Calculated properties

| Formula | System | Functional | Remark | Desorption energy of the gaseous product [eV] |
|---|---|---|---|---|
| otherwise clean Si(001)-2×1, with one Ga atom in the nearest like top site that isn't bonded to the site | reaction H* + H* → H2(g) (recombinative desorption) at neighbouring atoms of two dimers in one row (Si-H and Si-H), 2.36 nm² cell | rev-vdW-DF2//r²SCAN+rVV10 | not checked against measurements; a bare dimer is flat rather than buckled in some state; includes a rearrangement after desorption | -0.45 |